Computed values

a mean-field microkinetic model on optB88-vdW//rev-vdW-DF2 (worse than guessing on published processes) run on thermal ALD of NiSi on Ni/Si-terminated NiSi(010) (axes b < a < c) from Ni(EtCp)2, then Si3H8, doses: 10 Pa for 2 s then 100 Pa for 10 s, with 5 s purges (remark: this model missed its lab check; growth from the precursor alone may be false; the model has no sink for the precursor's carbon, so any that stays limits growth; unlimited, CVD-like growth from an endless supply of gas, off the film's composition, with solid SiC favoured) finished: net Ni loading per cycle at T = 200 °C = 0.18 atoms/nm², net Si loading per cycle at T = 200 °C = 0.37 atoms/nm²